Computed values

Formula	Symmetry	Method	Absolute value of the nuclear quadrupole coupling constant of rubidium [MHz]	Highest nuclear quadrupole resonance frequency of rubidium [MHz]	Vzz(Ge) [×10²¹ V/m²]	Asymmetry parameter of the electric field gradient at Ge	Absolute value of the nuclear quadrupole coupling constant of germanium [MHz]	Highest nuclear quadrupole resonance frequency of germanium [MHz]
CsRbGeOS2	C2/m	r2SCAN+rVV10	12.3	6.23	9.90	0.43	46.9	7.70